interstitial H near the interface of SiO2 on the polar faces of 4H-SiC, 4.1 Å into the amorphous SiO2 from interface 2, the C face, (000-1), of 4H-SiC against SiO2, bonded to 1 O at charge +1, bonded to 1 Si at charge -1 by HISS (remark: one site in one model; a metastable level in HSE06; the same calculation in HSE06 missed its lab check) => transition level above valence band of 4H-SiC (+1/0) 3.36 eV, transition level above valence band of 4H-SiC (0/-1) 2.61 eV
V_O near the Al2O3/4H-SiC(0001) interface, 0.5 Å into the amorphous Al2O3 from interface 2, the C face, (000-1), of 4H-SiC against Al2O3, at a site bonded to 1 Al + 1 C by HSE06 hybrid DFT (remark: one site in one model; this method missed its lab check) => transition level above valence band of 4H-SiC (+1/0) 0.03 eV, transition level below conduction band of 4H-SiC (+1/0) 3.10 eV, transition level above valence band of amorphous Al2O3 (+1/0) 2.43 eV, transition level below conduction band of amorphous Al2O3 (+1/0) 3.01 eV